DFT results

Li2CaBr4(110) (C2/m), film thickness 16.2 Å; DFT (PBEsol); electron affinity: 2.55 eV
lithium oxide (Li2O) (Fm-3m), (110) surface plane, film thickness 4.9 Å; DFT (PBEsol); electron affinity: 1.70 eV
Zn6S5Se(100) (C2), film thickness 17.2 Å; DFT-LDA; electron affinity: 4.10 eV
ordered Mg0.4Zn0.6S(100) (I-4m2), film thickness 5.8 Å; DFT (r2SCAN); electron affinity: 3.27 eV
KCoCl3 (P63/mmc), (10-10) surface, 5.9 Å film; DFT (r2SCAN); electron affinity: 3.89 eV
BaCuPS4 (I-4), (100) surface, 6.8 Å film; hybrid DFT (HSE06); electron affinity: 2.37 eV
ordered Sc2S2.5Se0.5(010) (C2/m), film thickness 7.4 Å; hybrid DFT (HSE06); electron affinity: 4.22 eV
BeZn2Se2Te (P3m1), (11-20) surface, 8.0 Å film; DFT (PBEsol); electron affinity: 3.53 eV
ordered Sn0.5Ge0.5Se (P21/c), 2D slab, N = 2 layers; TM; electron affinity: 3.50 eV
PtTeSe4 (C2/m), 2D slab, N = 3 layers; HSE06+D3(BJ) (remark: doubtful); electron affinity: 5.03 eV
RbNbCl6 (R-3), (11-20) surface, 9.4 Å film; N12-SX; electron affinity: 4.70 eV
KTlCl2(11-20) (R3m), film thickness 10.8 Å; hybrid DFT (HSE06); electron affinity: 1.51 eV
SbGaTe3 (P21/m), 2D slab, layer count 1; rVV10; electron affinity: 4.81 eV
Ag2GeS2Te(100) (Imm2), film thickness 6.2 Å; HISS; electron affinity: 4.39 eV
Li2AcBS4(100) (I-42m), film thickness 12.6 Å; DFT (PBEsol); electron affinity: 4.08 eV
KRhSe2 (R3m), (11-20) surface, 5.7 Å film; r2SCAN+D3(BJ); electron affinity: 3.48 eV
lithium iodide (LiI) (Fm-3m), (110) surface plane, film thickness 6.3 Å; sX-LDA; electron affinity: 2.55 eV; vs experiment: LiI (Fm-3m): electron affinity 1.4 eV
Cd2STe (Pmc21), (010) surface, 22.5 Å film; DFT (r2SCAN); electron affinity: 4.42 eV
tungsten dinitride (WN2) (P6422), (10-11) surface plane, film thickness 7.9 Å; DFT (PBEsol); electron affinity: 5.07 eV
KNCO(11-20) (R3m), film thickness 10.4 Å; HLE17; electron affinity: 1.49 eV
InGa5Te4S2 (Cm), 2D slab, N = 2 layers; r2SCAN+D4 (remark: doubtful); electron affinity: 3.91 eV
quicklime (CaO) (P63/mmc), (11-20) surface plane, film thickness 9.9 Å; hybrid DFT (HSE06); electron affinity: 1.09 eV; vs experiment: CaO (Fm-3m): electron affinity 1 eV
InGa3Al2As6(100) (C2), film thickness 12.1 Å; DFT (r2SCAN); electron affinity: 4.06 eV
FeMoO4Cl (P4/nmm), 2D slab, N = 2 layers; r2SCAN+rVV10 (remark: not the ground state); electron affinity: 6.77 eV